clean Si(001)-2×1, reaction Si(SiH3)4(g) → Si(SiH3)3* + SiH3* (dissociative adsorption; the two halves go to facing atoms of two dimer rows) at whichever two nearby dimer atoms give the lowest path (bare Si and bare Si), 2.36 nm² cell | r²SCAN+rVV10 (remark: other bonds change too) | ZPE(product) − ZPE(separated reactants): 0.02 eV